Computed values

Compound  Case  Method  Remark  Result
amorphous In-Ga oxide (In:Ga = 1:2)  O atom (bonded to 1 In and 2 Ga; 3.23 Å from the defect) (the higher in coupling of 2 such) at an O vacancy (charge 0; the missing O was bonded to 3 Ga; nearest metals Ga at 1.5 Å, Ga at 1.6 Å, Ga at 2.6 Å, In at 3.1 Å and Ga at 3.4 Å)  LAK on r2SCAN geometries  such values missed their lab check; a learned potential made the glass  electric quadrupole coupling constant C_Q of the O-17 nucleus 6.02 MHz
amorphous InGaZnO4 of low density (5.24 g/cm³)  O atom (bonded to 2 In and 1 Zn; 3.61 Å from the defect) at an O vacancy with one H 2.8 Å away (charge -1; as H on metal; the missing O was bonded to 2 Ga and 2 Zn; the metals nearest to the vacant site are Ga at 1.5 Å, Ga at 1.6 Å, Zn at 2.5 Å, Zn at 2.8 Å and Ga at 3.6 Å)  r2SCAN  such values missed their lab check; a learned potential made the glass; metals trap two of the electrons, and in HSE06 such forms are almost never as stable as charge +1  electric quadrupole coupling constant C_Q of the O-17 nucleus 3.18 MHz; EFG tensor asymmetry 0.61